Computed values

interstitial Hf near the interface of monoclinic HfO2(001) on amorphous SiO2, 1.1 Å into the amorphous SiO2 from interface 2, bonded to 5 O at charge +4, bonded to 6 O at charge -2 / DFT-HSE06 (remark: one site in one model; one charge is only metastable; includes a wider rearrangement of the stack; the defect moves or rebonds away from this site; this method missed its lab check) / transition level above valence band of monoclinic HfO2 (0/-1) 5.77 eV / transition level below conduction band of monoclinic HfO2 (0/-1) -0.09 eV / transition level above valence band of amorphous SiO2 (0/-1) 6.38 eV / transition level below conduction band of amorphous SiO2 (0/-1) 1.09 eV